Computed values

According to HSE06 on r2SCAN geometries, interstitial O at the C core of the basal 90° Shockley partial in SiC (P63mc) (4H polytype, Burgers vector 1/3⟨1-100⟩, line along ⟨11-20⟩, glide plane (0001), core structure: glide set, with the single-period reconstruction, one defect per 12.3 Å of line) (remark: not checked against measurements) has a most stable charge state at the dislocation core with the Fermi level at mid-gap of 1 e, a ground-state charge of the defect in bulk material away from the dislocation, E_F at the middle of the band gap of 0.00 e, a (+2/+1) transition level above the bulk valence band maximum for the defect at the dislocation core of 1.55 eV, a (+1/0) transition level above the bulk valence band maximum for the defect at the dislocation core of 2.10 eV and a Fermi level above the bulk VBM at which the defect in the bulk changes between charge states 0 and -2 of 2.50 eV.